DFT results

When unstrained LaCuOSe (P4/nmm) is measured, the band gap is 2.8 eV (direct).
Task: estimate the HSEsol result for LaCuOSe (lanthanum copper oxyselenide) [No. 129] ((001) biaxial strain, ε = -0.8%).
Answer: calculated smallest direct gap 2.677 eV

Q: What does MACE-MPA-0 (machine-learned potential) give for CN₄Zr₅ [No. 12]?
A: The volume is 12 Å³ per atom.

Task: estimate the PET-MAD-S 1.6 (machine-learned potential) result for ordered Hf₀.₅Zr₀.₅C [No. 74].
Answer: volume 13 Å³ per atom

Q: What does RPBE give for hexagonal sodium bismuthide [No. 194]?
A: The volume is 33 Å³ per atom.

Task: estimate the rigid-ion Morse (force field) result for Ba₃O₉SnTi₂ [No. 123] ((100) biaxial strain, ε = +2.4%).
Answer: volume 14 Å³ per atom

Task: estimate the DFT (LDA) result for ordered Sn₀.₅Si₀.₅O₂ [No. 65].
Answer: calculated band gap 2.4 eV

Q: What does MACE-MPA-0 (machine-learned potential) give for CaLa₂O₆Sn [No. 14] (remark: without LO-TO splitting)?
A: The highest zone-center phonon frequency is 588 cm⁻¹.

Q: What does DFT-HSE06 give for Pb2ZrSnO6 [P4mm]?
A: The calculated smallest direct gap is 3.687 eV.

Q: What does HSE06@PBE give for As₂Cd₂Sr [No. 164] ((0001) biaxial strain, ε = -1.2%)?
A: The calculated smallest direct gap is 0.950 eV.

Q: What does DFT-r2SCAN give for NbVO5 [Cm] (+6.75% shear strain between [010] and [100])?
A: The energy relative to the unstrained cell is 4.650 meV/atom and the shear stress is 1.711 GPa.

Experimentally, GeS (phase not stated) has a band gap of 1.65 eV (direct).
Task: estimate the AM05 result for GeS (germanium monosulfide) [No. 160].
Answer: calculated band gap 0.3 eV

Task: estimate the MACE-MPA-0 (machine-learned potential) result for LiAgSe [F-43m] (on the lattice of LiAgS).
Answer: bulk modulus 77 GPa